DFT results

Compound & Case & Theory & Remark & Result \\
\hline
a-SiO2 with a free-OH surface coverage of 1.4 groups/nm² & etch step (*O)2SiF2 + HF(g) → (*O)SiF3 + *OH (HF breaking the Si-O back bond, with a neighbouring group of the surface as the proton's relay; once the site has reacted with 1 HF), Si site with initial bond lengths Si-F 1.58, 1.58 Å and Si-O 1.59, 1.60 Å, breaking the 1.60 Å bond, 1.45 nm² cell & transition-state theory on HSE06-D3(BJ)//r2SCAN+rVV10 & r2SCAN+rVV10 missed its lab check on barriers; one patch of a glass that a learned potential made; one site of one small amorphous model; other bonds change too; the surface is metastable, as it has a lower form & log10(r/s⁻¹) for barrier crossing per vacant site from the gas at 1 Torr and 25 °C -13.7; log10(r/s⁻¹) for barrier crossing per vacant site from the gas at 1 Torr and 250 °C -6.5; log10(r/s⁻¹) for barrier crossing per vacant site from the gas at 1 Torr and 600 °C -2.5; base-10 logarithm of the first-order rate constant in s⁻¹ for reaction of the adsorbed reactant at 25 °C -10.0; base-10 logarithm of the first-order rate constant in s⁻¹ for reaction of the adsorbed reactant at 250 °C -0.3; base-10 logarithm of the first-order rate constant in s⁻¹ for reaction of the adsorbed reactant at 600 °C 4.9 \\
hydrogen-passivated silicon (110) surface & reaction GaCH3(g) + H* → GaH(CH3)* (insertion in a surface bond) at a surface Si atom, calculated in a cell of 1.25 square nanometers & transition-state theory on r2SCAN+rVV10 & not checked against measurements & log10(r/s⁻¹) per free site from the gas at 1 Torr and 400 °C 0.9; log10(r/s⁻¹) per free site from the gas at 1 Torr and 600 °C 1.2; log10(r/s⁻¹) per free site from the gas at 1 Torr and 800 °C 1.5; log10(r/s⁻¹) per free site from the gas at 1 Torr and 1000 °C 1.7; log10 of the first-order rate constant in s⁻¹ for barrier crossing from the adsorbed state at 400 °C 8.7; log10 of the first-order rate constant in s⁻¹ for barrier crossing from the adsorbed state at 600 °C 9.4 \\
(100)-(2×1) Si0.5Ge0.5 with one F on each dimer atom & etch step F2(g) → F (on a further Ge) + F (on its neighbour Ge and a further Ge), with the surface's Ge-Ge parted (the first reaction of F2 near the Si-Ge back bond of (*Ge)(*Si)SiF2; once the site has reacted with 1 F2), Si centre initially coordinated by F at 1.59 and 1.59 Å, Si at 2.34 Å and Ge at 2.38 Å, 1.22 nm² supercell & transition-state theory on rev-vdW-DF2//r2SCAN+rVV10 & r2SCAN+rVV10 missed its lab check on barriers; another bond may react more easily; one random arrangement of the alloy; the saddle may be that of another motion & log10(rate/s⁻¹) per free site, from the gas at 1 Torr and 25 °C 4.1; log10(rate/s⁻¹) per free site, from the gas at 1 Torr and 250 °C 3.7; log10(rate/s⁻¹) per free site, from the gas at 1 Torr and 600 °C 3.7 \\